Computed values

When BF3 on Si(100)-(2×1) where every dimer carries one NH2 on one atom and one H on the other, the NH2 always on the same side of the row (coverage 0.85 per nm², intact) is calculated with ωB97M-V//r2SCAN+rVV10 (remark: not checked against measurements), the energy of adsorption, negative when adsorption is favorable is -1.48 eV.
When (3-dimethylaminopropyl)dimethylindium adsorbed on fluorinated bixbyite In2O3(111), with 10.1 F per nm² (coverage 0.56 per nm², intact) is calculated with HSE06-D3//r2SCAN+rVV10 (remark: not checked against measurements; partly dissociated, with a bond stretched by over 18%; one of several forms of this termination; a bond of the surface opens), the energy of adsorption, negative when adsorption is favorable is -2.53 eV.
We ran ωB97M-V//r2SCAN+rVV10 on NH2* on bixbyite Y2O3(111) fluorinated with 3.1 bridging F per nm² (coverage 0.52 per nm², intact) (remark: not checked against measurements) and found that its energy of adsorption, negative when adsorption is favorable is -0.75 eV.
We ran r2SCAN+rVV10 on SO2 adsorbed on α-cristobalite SiO2(101) with 2.4 OSiMe3 and 2.4 OH per nm² (coverage 0.61 per nm², intact) (remark: not checked against measurements; distant slab atoms move, so it may depend on the cell's size; one of several forms of this termination; at best metastable, as a reacted form is lower in r2SCAN+rVV10) and found that its energy of adsorption, negative when adsorption is favorable is -0.55 eV.